Simulation summary

Q: What does DFT-HSE06 give for monoclinic PbSnPd6Mg4 [C2/m]?
A: The electronic density of states near the Fermi level (within about 0.4 eV) is 0.294 states/eV per atom and the mixing energy relative to Mg2Pd3Sn and Mg2Pd3Pb in the P-3m1 structure is -0.380 meV/atom.

Q: What does DFT (LDA) give for HfZr2B6 [P-31m]?
A: The electronic density of states near the Fermi level (within about 0.4 eV) is 0.100 states/eV per atom.

Q: What does DFT-PBEsol give for orthorhombic Pd3Se2 [Cmcm]?
A: The electronic density of states near the Fermi level (within about 0.4 eV) is 0.600 states/eV per atom.

Task: estimate the DFT-r2SCAN result for a neutral vacancy on the boron sublattice (VB) (4-fold site) in hexagonal IrB3 [P-6m2] (simulation box of 72 atoms).
Answer: electronic density of states near the Fermi level (within about 0.4 eV) 0.416 states/eV per atom

Task: estimate the optB88-vdW result for Ru substituting for Au in A15 Ta3Au [Pm-3n] (1 in 8).
Answer: electronic density of states near the Fermi level (within about 0.4 eV) 1.033 states/eV per atom

Task: estimate the DFT-r2SCAN result for an atomically thin sheet of WTaS2Se2.
Answer: electronic density of states near the Fermi level (within about 0.4 eV) 0.422 states/eV per atom

Q: What does DFT (LDA) give for the neutral silicon self-interstitial (Si_i) in tetragonal ordered Zr0.5Ti0.5CuSi2 [P4mm] (simulation box of 32 atoms)?
A: The electronic density of states near the Fermi level (within about 0.4 eV) is 0.242 states/eV per atom.

Task: estimate the r²SCAN+rVV10 result for trigonal Mn3Se4Te2 [P3m1].
Answer: electronic density of states near the Fermi level (within about 0.4 eV) 0.343 states/eV per atom, spin polarisation near the Fermi level 70.17 % and largest single-site spin moment (m_max) 3.570 μ_B

Task: estimate the DFT-r2SCAN result for a neutral vacancy on the gallium sublattice (VGa) (site 3 of 6) in monoclinic Ga6N5Sb [Pm] (simulation box of 24 atoms).
Answer: electronic density of states near the Fermi level (within about 0.4 eV) 0.107 states/eV per atom

Q: What does mBEEF give for the neutral arsenic self-interstitial (As_i) in hexagonal ScAs [P63/mmc] (simulation box of 32 atoms)?
A: The electronic density of states near the Fermi level (within about 0.4 eV) is 0.206 states/eV per atom.

Task: estimate the DFT (LDA) result for a gallium-on-aluminum substitution (GaAl) (site 1 of 6) in trigonal Al6Cu3Rh [P3m1] (substituted fraction x = 1/18).
Answer: electronic density of states near the Fermi level (within about 0.4 eV) 0.200 states/eV per atom

Q: What does TM give for an indium-on-tin substitution (InSn) (site 4 of 6) in trigonal Sn6Au2NiPd6 [P3m1] (substituted fraction x = 1/18)?
A: The electronic density of states near the Fermi level (within about 0.4 eV) is 0.416 states/eV per atom.

Task: estimate the DFT-HSE06 result for Ni2Se3 [R-3c].
Answer: electronic density of states near the Fermi level (within about 0.4 eV) 0.431 states/eV per atom

Task: estimate the r²SCAN+D3(BJ) result for a neutral vacancy on the scandium sublattice (VSc) (5-fold site) in trigonal Sc10As3Se3 [P31m] (simulation box of 48 atoms).
Answer: electronic density of states near the Fermi level (within about 0.4 eV) 0.679 states/eV per atom

Task: estimate the r²SCAN+rVV10 result for the neutral tellurium self-interstitial (Te_i) in monoclinic WNb3SeTe7 [Cm] (simulation box of 36 atoms).
Answer: electronic density of states near the Fermi level (within about 0.4 eV) 0.568 states/eV per atom

Q: What does DFT-r2SCAN give for a nickel-on-palladium substitution (NiPd) (site 4 of 4) in tetragonal In2Pd9Y [P4/mmm] (substituted fraction x = 1/18)?
A: The electronic density of states near the Fermi level (within about 0.4 eV) is 0.592 states/eV per atom, the spin polarisation near the Fermi level is -13.09 %, the total spin magnetic moment of the cell is 1.205 μ_B and the largest single-site spin moment (m_max) is 0.850 μ_B.

Task: estimate the SOGGA11 result for tetragonal Zn2AgPd9 [P4/mmm].
Answer: electronic density of states near the Fermi level (within about 0.4 eV) 0.878 states/eV per atom

Task: estimate the DFT-PBEsol result for a lead-on-tantalum substitution (PbTa) (next to 5 As, 3 P and 3 Ta) in monoclinic MoTa3As4P4 [Cm] (substituted fraction x = 1/9).
Answer: electronic density of states near the Fermi level (within about 0.4 eV) 0.356 states/eV per atom

Task: estimate the DFT-PBEsol result for Sc2TaNbPd12 [I4/mmm].
Answer: electronic density of states near the Fermi level (within about 0.4 eV) 0.474 states/eV per atom and mixing energy relative to ScNbPd6 and ScTaPd6 in the P4/mmm structure -0.528 meV/atom

Q: What does DFT-HSE06 give for orthorhombic SnSi5 [Cmc21]?
A: The electronic density of states near the Fermi level (within about 0.4 eV) is 0.019 states/eV per atom.

Task: estimate the DFT-r2SCAN result for a neutral vacancy on the germanium sublattice (VGe) (next to 6 Zr) in hexagonal ZrHfCGe [P-6m2] (simulation box of 32 atoms).
Answer: electronic density of states near the Fermi level (within about 0.4 eV) 0.402 states/eV per atom

Task: estimate the DFT-PBEsol result for a potassium-on-strontium substitution (KSr) in orthorhombic AuMg2Sr [Cmcm] (substituted fraction x = 1/8).
Answer: electronic density of states near the Fermi level (within about 0.4 eV) 0.535 states/eV per atom

Task: estimate the DFT-PBEsol result for orthorhombic La8SiSb5Bi2 [Fmmm] (middle impurity pair).
Answer: electronic density of states near the Fermi level (within about 0.4 eV) 0.466 states/eV per atom and energy of the pair relative to the two isolated defects 0.005 eV

Task: estimate the OFR2 result for orthorhombic Zn2RhCa [Cmcm].
Answer: electronic density of states near the Fermi level (within about 0.4 eV) 0.439 states/eV per atom